Computed values

Task: estimate the r²SCAN+rVV10 result for C4H6CaN6O8P2 (P2_1/c).
Answer: mean Bader charge (Ca) 1.68 e, mean Bader charge (C) 2.01 e, mean Bader charge (P) 3.78 e, mean Bader charge (O) -1.40 e, mean Bader charge (N) -1.53 e and mean Bader charge (H) 0.52 e